First-principles data

ZrICl [C2/m] by r2SCAN+D3(BJ) -> cell volume per atom 27.0 A^3/atom
orthorhombic Pd₄Hf₃Si₄ [Immm, No. 71] by PET-OMat-S (machine-learned potential) -> cell volume per atom 16.1 A^3/atom
WVS2Te2 [P-6m2], no spin by rev-vdW-DF2 -> cell volume per atom 20.5 A^3/atom
tetragonal ordered FeRu₂In₀.₅Ga₀.₅ [P4/mmm, No. 123] by PBEsol -> cell volume per atom 13.7 A^3/atom